We ran rev-vdW-DF2 on the surface reaction CH<sub>3</sub>(a) → CH<sub>2</sub>(a) + H(a) on Rh(111) with CH<sub>3</sub> preadsorbed at 6.0 nm⁻² (simulation cell of 1.01 nm² in the surface plane) (remark: this method missed its lab check on clean surfaces' barriers; the search may have missed a lower arrangement of the layer) and found that its activation barrier from the adsorbed reactant is 0.41 eV, its reverse activation barrier from the separately adsorbed products is 0.56 eV and its energy of the transition state less that on the clean surface, both relative to the gas is 0.17 eV.
When the reaction CN* → C* + N* on Mo(110) precovered with 10.7 O per nm² (1.12 nm² cell) is calculated with rev-vdW-DF2 (remark: this method missed its lab check on clean surfaces' barriers; the layer has a lower arrangement that the search missed; the barrier may be far too high, as the path may not begin at the reactant's lowest pose; the surface itself rearranges; the layer rearranges into a higher form than its reference, and a lower one may exist), the activation barrier from the adsorbed reactant is 1.39 eV and the energy of the transition state less that on the clean surface, both relative to the gas is 0.74 eV.
When *C<sub>2</sub>H<sub>6</sub> → *C<sub>2</sub>H<sub>5</sub> + *H over Ir(211) is calculated with RPBE//rev-vdW-DF2 (remark: the reactant is unbound in this method, so this means little), the activation barrier from the adsorbed reactant is 0.33 eV.
We ran r²SCAN+rVV10//rev-vdW-DF2 on dissociation of adsorbed CH<sub>2</sub>OH into HCHO* and H* on Si-terminated NbSi<sub>2</sub>(10-12) (remark: the same calculation in rev-vdW-DF2 missed its lab check) and found that its activation barrier from the adsorbed reactant is 0.89 eV.
We ran r²SCAN+rVV10//rev-vdW-DF2 on SiClF_ad → SiCl_ad + F_ad on TiSi<sub>2</sub>(021) (C49 phase, Si termination, axes b > c > a) (remark: the same calculation in rev-vdW-DF2 missed its lab check) and found that its activation barrier from the adsorbed reactant is 1.02 eV.
We ran r²SCAN+rVV10//rev-vdW-DF2 on CH<sub>3</sub>CH<sub>2</sub>CH<sub>2</sub>* -> CH<sub>3</sub>CHCH<sub>2</sub>* + H* on PtSi(011) with Si termination, in the b < a < c setting (remark: the same calculation in rev-vdW-DF2 missed its lab check) and found that its activation barrier from the adsorbed reactant is 1.31 eV.
We ran rev-vdW-DF2 on the reaction MoCl4* → MoCl3* + Cl* on Mo/N-terminated β-Mo2N(001) (remark: this method missed its lab check; it probably has a faster way to split) and found that its activation barrier from the adsorbed reactant is 0.53 eV and its energy of the transition state relative to the gas-phase reactant is -5.34 eV.
When *CH<sub>3</sub>CO → *CH<sub>2</sub>CO + *H over Ru(0001) is calculated with optB88-vdW//rev-vdW-DF2 (remark: the same calculation in rev-vdW-DF2 missed its lab check), the activation barrier from the adsorbed reactant is 0.56 eV.
We ran optB88-vdW//rev-vdW-DF2 on the reaction Al(N(CH3)2)Cl* → AlCl* + N(CH3)2* on Al-terminated θ-CuAl2(001) (remark: the same calculation in rev-vdW-DF2 missed its lab check; the surface itself rearranges) and found that its activation barrier from the adsorbed reactant is 1.05 eV.
When SiHF* -> SiF* + H* on IrSi(011) with Si termination, in the b < a < c setting is calculated with r²SCAN+rVV10//rev-vdW-DF2 (remark: the same calculation in rev-vdW-DF2 missed its lab check), the activation barrier from the adsorbed reactant is 0.62 eV.
We ran r²SCAN+rVV10//rev-vdW-DF2 on the reaction Ta(CH3O)3(NH)* → Ta(CH3OH)(CH3O)2N* on N-terminated ε-TaN(10-11) (remark: the same calculation in rev-vdW-DF2 missed its lab check) and found that its activation barrier from the adsorbed reactant is 1.29 eV.
We ran rev-vdW-DF2 on *WO<sub>2</sub>I → *WOI + *O over W(110) (remark: this method missed its lab check; the saddle has no imaginary mode on a rigid slab) and found that its activation barrier from the adsorbed reactant is 0.37 eV.
When the reaction Si3H8* → SiH3SiH2SiH2* + H* on Ni-terminated δ-Ni2Si(100) (axes b < a < c) is calculated with r²SCAN+rVV10//rev-vdW-DF2 (remark: the same calculation in rev-vdW-DF2 missed its lab check; an adsorbate has partly split; the barrier may be too low, as DFT didn't follow the whole path; it probably has a faster way to split), the activation barrier from the adsorbed reactant is 0.02 eV.
We ran RPBE//rev-vdW-DF2 on AlH<sub>2</sub>(CH<sub>2</sub>CHCH<sub>2</sub>)(ads) → AlH(CH<sub>2</sub>CHCH<sub>2</sub>)(ads) + H(ads) on IrAl(110) with mixed Al/Ir termination (remark: a bond is so stretched that an adsorbate may be little more than its pieces; the top lies below the separated reactants or products) and found that its activation barrier from the adsorbed reactant is 0.12 eV.
When *HCO → *CO + *H over Pt(111) is calculated with r²SCAN+rVV10//rev-vdW-DF2 (remark: the same calculation in rev-vdW-DF2 missed its lab check), the activation barrier from the adsorbed reactant is 0.26 eV.
We ran r²SCAN+rVV10//rev-vdW-DF2 on dissociation of adsorbed Si<sub>3</sub>H<sub>8</sub> into SiH<sub>3</sub>SiH<sub>2</sub>SiH<sub>2</sub>* and H* on Si-terminated t-MoSi<sub>2</sub>(112) (tetragonal) (remark: the same calculation in rev-vdW-DF2 missed its lab check) and found that its activation barrier from the adsorbed reactant is 0.32 eV and its energy of the transition state relative to the gas-phase reactant is -0.21 eV.
When the reaction Al(CH3CH(CH3)O)I2* → Al(CH3CH(CH3)O)I* + I* on Al-terminated Al3Ti(110) is calculated with RPBE//rev-vdW-DF2, the activation barrier from the adsorbed reactant is 0.10 eV and the energy of the transition state relative to the gas-phase reactant is -1.44 eV.
When the reaction CH3OH* → CH2OH* + H* on Al-terminated γ-TiAl(110) is calculated with RPBE//rev-vdW-DF2, the activation barrier from the adsorbed reactant is 1.81 eV and the energy of the transition state relative to the gas-phase reactant is 1.51 eV.
When CH<sub>2</sub>C(CH)CCH* → CH<sub>2</sub>C(C)CCH* + H* on Ru/Si-terminated RuSi(110) with the CsCl structure is calculated with optB88-vdW//rev-vdW-DF2 (remark: the same calculation in rev-vdW-DF2 missed its lab check; the surface itself rearranges), the activation barrier from the adsorbed reactant is 1.10 eV.
When the reaction Ti(NH2)CpCl3* → Ti(NH2)CpCl2* + Cl* on N/Ti-terminated TiN(100) is calculated with optB88-vdW//rev-vdW-DF2 (remark: the same calculation in rev-vdW-DF2 missed its lab check), the activation barrier from the adsorbed reactant is 0.75 eV.
We ran optB88-vdW//rev-vdW-DF2 on SiCl<sub>2</sub>N(CH<sub>3</sub>)<sub>2</sub>(ads) → N(CH<sub>3</sub>)<sub>2</sub>(ads) + SiCl<sub>2</sub>(ads) on NiSi<sub>2</sub>(111) with Si termination (remark: the same calculation in rev-vdW-DF2 missed its lab check) and found that its activation barrier from the adsorbed reactant is 0.54 eV.
When SiCl<sub>3</sub>OH(ads) → SiCl<sub>3</sub>(ads) + OH(ads) on Mo<sub>3</sub>Si(110) with Si termination is calculated with optB88-vdW//rev-vdW-DF2 (remark: the same calculation in rev-vdW-DF2 missed its lab check; the barrier may be too low, as DFT didn't follow the whole path; DFT didn't follow the whole path), the activation barrier from the adsorbed reactant is 0.30 eV and the energy of the transition state relative to the gas-phase reactant is -0.38 eV.
When dissociation of adsorbed WI<sub>4</sub> into WI<sub>3</sub>* and I* on Si-terminated t-WSi<sub>2</sub>(112) (tetragonal) is calculated with r²SCAN+rVV10//rev-vdW-DF2 (remark: the same calculation in rev-vdW-DF2 missed its lab check; the surface itself rearranges), the activation barrier from the adsorbed reactant is 0.06 eV.
When *SiCHCH<sub>2</sub> → *CH<sub>2</sub>CH + *Si over Cu(111) is calculated with rev-vdW-DF2 (remark: this method missed its lab check; the saddle has no imaginary mode on a rigid slab), the activation barrier from the adsorbed reactant is 0.92 eV.
We ran rev-vdW-DF2 on CHCHCHCC(ads) → CHCHCH(ads) + C2(ads) on CoSi<sub>2</sub>(111) with Si termination (remark: this method missed its lab check) and found that its activation barrier from the adsorbed reactant is 1.18 eV.
We ran optB88-vdW//rev-vdW-DF2 on HCN(ads) → CN(ads) + H(ads) on NiSi(111) with mixed Ni/Si termination (remark: the same calculation in rev-vdW-DF2 missed its lab check) and found that its activation barrier from the adsorbed reactant is 1.42 eV and its energy of the transition state relative to the gas-phase reactant is -0.65 eV.